First-principles data

hexagonal ordered Hf0.5Ti0.5Pd2Al (space group #187)
functional: r²SCAN
computed band gap: 0.00 eV

Pr2ZrS5 (space group Pnma)
functional: HSE
remark: 4f levels left out
computed band gap: 1.81 eV

trigonal FrMo(SO4)2 (space group #147)
functional: HSE
computed band gap: 3.94 eV

monoclinic CaB5O8(OH)·H2O (space group #14)
functional: HSE
computed band gap: 7.33 eV

monoclinic InTa5S8 (space group #12)
functional: HSE
computed band gap: 0.00 eV

rhombohedral YSc2HfS6 (space group #146)
functional: HSE
computed band gap: 0.00 eV

NaUO2F2 (space group P21/c)
functional: HSE
computed band gap: 3.93 eV

monoclinic Tl2Ce2MnS6 (space group #12)
functional: HSE
computed band gap: 1.48 eV

tetragonal Ag9Ga2Sn (space group #123)
functional: r²SCAN
computed band gap: 0.00 eV

monoclinic AgPu2F8 (space group #12)
functional: r²SCAN
computed band gap: 0.00 eV

orthorhombic CuInHfTe2S (space group #63)
functional: HSE
computed band gap: 0.63 eV

orthorhombic K2S3O6 (dipotassium trithionate) (space group #62)
functional: HSE
computed band gap: 5.07 eV

orthorhombic MoFe3Pt4 (space group #51)
functional: r²SCAN
computed band gap: 0.00 eV

monoclinic Ca2GeO4 (dicalcium germanate) (space group #14)
functional: HSE
computed band gap: 5.54 eV

monoclinic U3HfZr2N6 (space group #12)
functional: HSE
computed band gap: 0.00 eV

trigonal Ba6N3IBr2 (space group #164)
functional: HSE
computed band gap: 1.91 eV

trigonal Ra3Am2MoO9 (space group #164)
functional: HSE
computed band gap: 0.51 eV

trigonal Cs3In2F9 (space group #164)
functional: HSE
computed band gap: 6.18 eV

tetragonal Pt7InSi2 (space group #139)
functional: r²SCAN
computed band gap: 0.00 eV

rhombohedral Li4Tm3ScSe8 (space group #166)
functional: HSE
remark: 4f levels left out
computed band gap: 2.32 eV

orthorhombic La4Co3Ni (space group #25)
functional: r²SCAN
computed band gap: 0.00 eV

TlSrPO4 (space group P21/m)
functional: HSE
computed band gap: 5.48 eV

6H-perovskite Ba3YRu2O9
functional: HSE
computed band gap: 1.61 eV

orthorhombic Ni5Pt7 (space group #25)
functional: r²SCAN
computed band gap: 0.00 eV

monoclinic Fe2RuBr8 (space group #12)
functional: HSE
computed band gap: 1.51 eV

triclinic C34H22N6O14Zn4 (space group #2)
functional: HSE
computed band gap: 4.17 eV

triclinic TaPCl10 (space group #2)
functional: HSE
computed band gap: 3.89 eV

tetragonal BaAmVO4 (space group #107)
functional: HSE
computed band gap: 0.67 eV

ThH2Br2 (space group R-3m)
functional: HSE
computed band gap: 3.72 eV

trigonal CsNaNpBr6 (space group #163)
functional: r²SCAN+U
computed band gap: 2.19 eV

Sc4O (space group Cmce)
functional: r²SCAN
computed band gap: 0.00 eV

cubic BaMgGe (space group #198)
functional: r²SCAN
computed band gap: 0.79 eV